First-principles data

Li-Y co-doped h-BN-like ZnO (8.33% Li, 8.33% Y of cation sites), constrained to be planar, zero pressure, one Zn₄₀Li₄Y₄O₄₈ SQS by HSE06 on r2SCAN+rVV10 geometries (remark: not checked against measurements) → energy referenced to the wurtzite polymorph 78.1 meV per formula unit